Simulation summary

[r²SCAN+rVV10] monoclinic (P21/c) ZrO2 with Sr on 3.12% of the cation sites and compensating vacancies on 1.56% of the O sites, clamped to the polar phase's (001) plane at -3% biaxial strain, in its own lowest orientation, one quasi-random Zr31SrO63 cell (remark: not checked against measurements): calculated electronic band gap (counting any defect levels) = 4.23 eV
[r²SCAN with HSE06 band edges + a polaron self-interaction correction] alpha-trisilicon tetranitride, Mg on the Si site, on the 6c site with 4 N neighbours at a mean 1.73 Å: ZPL position for electron capture by a center of charge -1 = 4.23 eV, E_rel (e⁻ capture at q = -1) = 0.84 eV, avg. phonon energy (e⁻ capture at q = -1) = 95 meV, S (Huang–Rhys, lower bound) for e⁻ capture at q = -1 = 8.9, classical barrier for nonradiative electron capture in the -1 charge state = 3.41 eV, emission linewidth at 300 K for electron capture by the -1 charge state = 0.68 eV
[PBE0-D3(BJ)/SMD//B3LYP-D4 with 12 explicit outer waters] aqueous-phase conversion of [In(H2O)6]³⁺ to [In(C6H15NO3)(H2O)3]³⁺ by uptake of neutral C6H15NO3 and loss of 3 H2O, ligand, in any protonation state: triethanolamine (remark: the same calculation in ωB97M-V/SMD missed its lab check; the method's mean absolute error on like measurements is 2.2 log units): log stability constant (log₁₀ K) at 25 °C = 5.5
[DFT-r2SCAN] ZrO2 in the polar orthorhombic Pca2_1 structure with La replacing 6.25% and Gd replacing 6.25% of the cations, charge-balanced by vacancies on 3.12% of the O sites, stress-free, one quasi-random Zr28La2Gd2O62 cell, single domain, axis 1 the long one and 3 along the polarization as counted from fluorite (remark: not checked against measurements; the polar phase is strongly distorted; uncertain, as one strain is very soft): 31 component of the piezoelectric strain tensor d = 4.0 pm/V, 32 component of the piezoelectric strain tensor d = -3.8 pm/V, 15 component of the piezoelectric strain tensor d = 3.0 pm/V, 24 component of the piezoelectric strain tensor d = 17.9 pm/V
[r²SCAN on r²SCAN+rVV10 geometries] Mo(110) surface with a 1/2 ML (2×1) oxygen overlayer in threefold sites, surface O atom (bonded to 3 Mo, and to S of the adsorbate; 0.2 Å above the adsorbate-free surface's top heavy atom) beside reacted SF6 (split into F3S (on O) and 3 × F (on Mo)), coverage 0.89 per nm² (remark: other products may be lower): ground-state Bader charge of O = -1.11 e, Bader atomic charge q(O) in the core-hole final state, hole charge counted = -0.74 e
[harmonic transition-state theory on optB88-vdW//rev-vdW-DF2] the reaction Ir(acac)(CO)2* + H* → Ir(CO)2* + Hacac* on Al/Ir-terminated IrAl(110), Hacac: acetylacetone (enol), acac: acetylacetonate (remark: the same calculation in rev-vdW-DF2 missed its lab check on barriers; the saddle is only one stage's, and another may be higher; DFT didn't follow the whole path): log10 of the forward rate coefficient in s⁻¹ per surface site at 200 °C, for unit coverages of the reactants = -2.9, log10 of the forward rate coefficient in s⁻¹ per surface site at 300 °C, for unit coverages of the reactants = -0.3, log10 of the forward rate coefficient in s⁻¹ per surface site at 400 °C, for unit coverages of the reactants = 1.5, base-10 logarithm of the per-site reverse rate constant in s⁻¹ at 300 °C and unit coverages = 1.3
[r²SCAN+rVV10] amorphous Al3O3N, one Ar atom (remark: not checked against measurements; a learned potential made the glass): median lowest-site insertion energy E_ins (5 cells, free-gas reference, negative = bound) = 1.94 eV, solution energy E_sol including ZPE at the lowest-energy site (vs. the free gas, negative = bound, median of 5 cells) = 1.98 eV
[r²SCAN+rVV10] acetylacetone (enol) adsorbed on bare Ge(100), with buckled dimers (p(2×2)), coverage 0.78 per nm², intact: adsorption-induced deformation energy of the surface = 0.52 eV, molecular deformation energy on adsorption = 2.59 eV, E_int between the deformed adsorbate and surface = -4.36 eV, nonlocal correlation contribution to the adsorption energy (dispersion) = -0.40 eV
[RPBE-D3//r²SCAN+rVV10] adsorbed RuO4 on a fluorinated monoclinic ZrO2 (-111) surface carrying 18.0 F atoms per nm², coverage 0.75 per nm², intact (remark: not checked against measurements; the surface is metastable, as it has a lower form): adsorption energy E_ads (negative = exothermic) = -0.35 eV
[r²SCAN+rVV10] AlN(0001), with NH2 on three in four of the top Al atoms and NH3 on the rest, after replacing 9.0 NH2 per nm² by F, 1.00 nm² cell (remark: the polar slab has an unscreened field): HOMO level of the slab's upper half relative to vacuum = -7.69 eV
[HSE06+rVV10 on r²SCAN+rVV10 geometries] single Y atom on freestanding pristine monolayer TiS2 in the 1T phase (remark: the same calculation in r2SCAN+rVV10 missed its lab check): binding energy at the most stable site, relative to the free atom (positive = bound) = 6.18 eV, relative energy of the permeation transition state (reference: isolated atom) = -3.17 eV
[HSE06-D3(BJ)//r²SCAN+rVV10] (2×1) Si(100) with Cl on every dimer atom, one each, etch step (*Si)2(*SiCl)GeCl → the surface without it + GeCl2(g) (GeCl2 leaving, with its neighbour's Cl; Ge in place of the reacting Si atom), 1.18 nm² cell (remark: r2SCAN+rVV10 missed its lab check on barriers; a spin crossing wasn't calculated; for the first to leave a perfect terrace; the products lie above the transition state; the saddle covers only part of the step): activation energy = 3.53 eV
[DFT-r2SCAN] one F atom replacing one O atom in a-InGaZnO4 at a reduced density of 4.75 g/cm³, at an O site originally bonded to Ga at 1.80 Å, Zn at 1.91 Å, Zn at 2.10 Å (remark: a learned potential made the glass; not checked against measurements; one site in one model; in a larger cell the conduction band may take its electrons): transition level ε(+/-) measured down from the CBM = -0.77 eV
[scalar-relativistic r²SCAN] an isolated pair of neutral Be and Te atoms, lowest electronic state found, the interaction energy over the bare nuclei's repulsion (remark: not checked against measurements): screening function of the repulsive pair potential at 0.4 Å = 0.114, screening function of the repulsive pair potential at 0.45 Å = 0.0952, screening function of the repulsive pair potential at 0.5 Å = 0.0803, screening function of the repulsive pair potential at 0.6 Å = 0.0566, screening function of the repulsive pair potential at 0.7 Å = 0.0396, screening function of the repulsive pair potential at 0.8 Å = 0.0280
[HSE06+D3(BJ) + transition-state theory with a kT/h prefactor] an O dangling bond (backed by one Hf) near the interface of amorphous HfO2 on monolayer WSe2, 1.2 Å into the amorphous HfO2 from interface 1, total charge 0, reaction: O-H + H′2 → O-H′ + HH′ (remark: one path at one site in one model; more than one step, with one saddle converged; not checked against measurements): base-10 logarithm of the zero-point-corrected forward rate in s⁻¹ at 125 °C = 2.3, base-10 logarithm of the zero-point-corrected forward rate in s⁻¹ at 400 °C = 6.9, base-10 logarithm of the reverse rate constant (s⁻¹) including zero-point energy at 125 °C = 2.3, base-10 logarithm of the reverse rate constant (s⁻¹) including zero-point energy at 400 °C = 6.9
[PBE0-D3(BJ)] the gas-phase reaction Fe(CO)4(thf) → Fe(CO)4 + THF, thf: tetrahydrofuran: d(Fe-O) to the leaving ligand in the reactant = 2.063 Å, total Wiberg-Mayer bond order to the leaving ligand = 0.22, reciprocal of the compliance constant of the bond that breaks = 115 N/m, Bader fragment charge of the leaving ligand before dissociation = 0.09 e, vertical electronic dissociation energy (unrelaxed fragments) = 143 kJ/mol
[detailed balance with unit sticking on r²SCAN+rVV10//rev-vdW-DF2] CH3C(CH2)NH2 adsorbed on Ni-terminated δ-Ni2Si(100) (axes b < a < c) (remark: the same calculation in rev-vdW-DF2 missed its lab check on binding energies): log10 k_des (s⁻¹) at 200 °C = -3.6, log10 k_des (s⁻¹) at 300 °C = 0.2, log10 k_des (s⁻¹) at 400 °C = 2.8
[ωB97X-D3(BJ)] gaseous La(OH)⁺, doublet, cation of: hydroxolanthanum: harmonic frequency 1 of 4 (lowest to highest) = 436 cm-1, harmonic frequency 2 of 4 (lowest to highest) = 442 cm-1, harmonic frequency 3 of 4 (lowest to highest) = 653 cm-1, harmonic frequency 4 of 4 (lowest to highest) = 3914 cm-1
[ωB97M-V//r²SCAN+rVV10] amorphous Si2N2O (1.7 NH2/nm², 3.4 OH/nm², 3.4 NH/nm²), reaction C3H9OSi* + H* → C3H10OSi at a full inhibitor layer of (dimethylamino)trimethylsilane (bound by SiMe3(NMe2) + H* → SiC3H9* + C2H7N; 2.5 per nm²), 1.18 nm² cell (remark: r2SCAN+rVV10 missed its lab check on layers' densities and losses; its edge-sharing tetrahedra may be unusually reactive; one patch of a glass that a learned potential made; the slab has a lower form): reaction energy with products at infinite separation = 4.10 eV
[optB88-vdW//rev-vdW-DF2] atomic Ni adsorbed on Ni/Si-terminated NiSi(111) (remark: the same calculation in rev-vdW-DF2 missed its lab check): ΔE_f (reference: Ni(s)) = -0.49 eV
[DFT-r2SCAN] interstitial H in amorphous In-Ga-Zn oxide (In:Ga:Zn = 2:1:1), 171-atom sample no. 8, Fermi level at the conduction band minimum, against ½H2 (remark: a learned potential made the glass; not checked against measurements; the trap may ionise in a larger cell; includes a lasting rearrangement of the glass): formation energy of a hydroxyl with two nearby trapped electrons at the most stable site in charge state -1 = 0.12 eV
[r²SCAN with spin–orbit coupling] In11 Sr3 (No. 71), r2SCAN structure, axes a < b < c: specific Sharvin conductance, (111) plane = 0.354 ×10¹⁵ S/m²
[PBEsol at r²SCAN's lattice] 4H-SiC (P63mc), Mg on Si's site next to Si on C's site, 4H polytype, charge 0, C3v symmetry, local vibrational mode: the 2nd highest of 2, mostly of atoms other than the defect's Mg, 2-fold degenerate, in a phonon gap (remark: its lab check passed, but had no case like this): harmonic frequency = 632 cm-1
[PBE0-D3(BJ)//ωB97X-D3(BJ)] e + PH2(SiH3) → SiH3 + PH2+ + 2e (dissociative ionization, gas phase) (remark: not checked against measurements): reaction threshold energy from thermochemistry at 0 K = 12.94 eV